Calculations on ThPaC$_2$ in R$\bar{3}$m, no. 166 with r2SCAN+rVV10 yield an energy of formation of -0.52 eV/atom.
Calculations on Mn$_3$Fe$_9$Sn$_8$ in R$\bar{3}$m, no. 166 with r²SCAN yield a density of 7.91 g/cm³, an energy above competing phases of 63 meV/atom, a cohesive energy of 3.84 eV/atom and a states at Fermi level of 0.50 per eV per atom.